{"formula": "cubic Y2O3", "sg": "Ia-3", "case": "N on O's site, charge +2, spin 1/2, about C1 symmetry, nucleus: Y with 6 O at 2.16 to 2.56 Å, 3.43 Å from the atom with the most spin, mean of 2 alike", "xc": "DD-PBE0 on HSE06 geometries", "remark": "the isotropic part lacks core polarization", "A_iso(⁸⁹Y) [MHz]": -4.38, "anisotropic ⁸⁹Y hyperfine parameter b (A∥ = a + 2b) [MHz]": -0.75}